Simulation summary

Formula  Space group  Case  Theory  Bond angle N-N-Al [degrees]
wurtzite AlN  P63mc  interstitial N, charge +3, Cs symmetry, atom: the defect's N, with 1 N and 1 Al as neighbours  r²SCAN  105